{"formula": "RbH2I", "sg": "Pmmn", "xc": "r²SCAN+D3(BJ)", "remark": "doubtful: it relaxed to a cell whose proportions differ from the given one's by over 8%; without LO-TO splitting", "highest-frequency Γ mode without LO–TO splitting [1/cm]": 4330}
{"formula": "YbB₁₂ (ytterbium dodecaboride)", "sg": "Fm-3m", "xc": "r2SCAN", "remark": "without LO-TO splitting", "highest-frequency Γ mode without LO–TO splitting [1/cm]": 1061}
{"formula": "CaSc₂CSn", "sg": "P4/mmm", "xc": "PET-OMAD-S (machine-learned potential)", "remark": "without LO-TO splitting", "highest-frequency Γ mode without LO–TO splitting [1/cm]": 475}
{"formula": "CuIn₂PSe₂", "sg": "I-4m2", "xc": "PBEsol", "remark": "without LO-TO splitting", "highest-frequency Γ mode without LO–TO splitting [1/cm]": 310}
{"formula": "Mg₆LaSc", "sg": "P4/mmm", "xc": "PET-OMAD-S (machine-learned potential)", "remark": "without LO-TO splitting", "highest-frequency Γ mode without LO–TO splitting [1/cm]": 244}
{"formula": "La2NiCuGe2", "sg": "P-6m2", "xc": "MACE-MPA-0 (machine-learned potential)", "remark": "without LO-TO splitting", "highest-frequency Γ mode without LO–TO splitting [1/cm]": 198}
{"formula": "Zr₂Ti₂Mo₃N₇", "sg": "R3m", "xc": "PET-OMat-S (machine-learned potential)", "remark": "without LO-TO splitting", "highest-frequency Γ mode without LO–TO splitting [1/cm]": 567}
{"formula": "Zr₅GaSn₂", "sg": "I4/mcm", "xc": "PET-OMat-S (machine-learned potential)", "remark": "without LO-TO splitting", "highest-frequency Γ mode without LO–TO splitting [1/cm]": 230}